Computed values

| formula | case | method | density of states within about 0.2 eV of the Fermi energy [states/eV per atom] |
|---|---|---|---|
| Ga2Se2Te | sheet | RPBE | 0.284 |